Computed values

Q: What does r2SCAN meta-GGA give for Cd2O6Rb2Te in #12?
A: The crystal elongation from the Wulff construction is 1.22, the degree of flatness of the equilibrium particle shape is 1.34, the Wulff area ratio A_{hkl}/A_total for the dominant form is 35 %, the mean specific surface energy of the Wulff polyhedron is 0.51 J/m2, the formation energy ΔE_f for a 5 nm crystallite is -1.400 eV/atom and the sphericity (Wulff construction) is 0.884.

Task: estimate the r²SCAN+rVV10 result for AcLiS2 in #14.
Answer: density ρ 5.28 g/cm³, decomposition energy (negative if stable) -7 meV atom⁻¹ and cohesive energy per atom 5.07 eV/atom

Task: estimate the r²SCAN+rVV10 result for AlGaRaSe4 in #125.
Answer: magnetization M 0.00 μB per atom

Task: estimate the r2SCAN meta-GGA result for N3O2Zr8 in #12.
Answer: mean atomic volume 14.9 Å^3/atom

Q: What does r²SCAN+rVV10 give for Ag2GeS2Te in #9?
A: The density ρ is 5.55 g/cm³ and the cohesive energy per atom is 3.39 eV/atom.

Q: What does r²SCAN+U give for F6GaMo in #148 (remark: the magnetic order is undecided)?
A: The magnetization M is 0.38 μB per atom.

Q: What does HSEsol give for Cs7Ge4Hg4RbTe16 in #22?
A: The magnetization M is 0.00 μB per atom.

Q: What does r2SCAN meta-GGA give for KAu3In4 in P4/mmm?
A: The density ρ is 9.01 g/cm³, the decomposition energy (negative if stable) is 22 meV atom⁻¹, the cohesive energy per atom is 2.92 eV/atom and the N(E_F) is 0.39 per eV per atom.

Task: estimate the r2SCAN meta-GGA result for the (001) surface of MgNiIn4 in I4/mcm (no spin).
Answer: surface energy 0.66 J/m2

Task: estimate the r²SCAN+U result for LaMnO6SbSr in #7.
Answer: largest site-resolved magnetic moment 4.21 μ_B, saturation magnetization 0.00 T and FM stabilisation energy against the most favourable competing order -14 meV per magnetic atom

Task: estimate the HSE06 hybrid DFT result for rhombohedral BaTiO3 in R3m.
Answer: calculated direct band gap 4.15 eV
Experiment gives BaTiO3 (tetragonal, P4mm) a smallest direct gap of 3.05 eV (single crystal, 298 K, from k^2 extrapolation, optical absorption edge).

Task: estimate the r²SCAN+U result for Ca2O8SrV2 in #148.
Answer: modulus of rigidity 43 GPa and Young modulus 112 GPa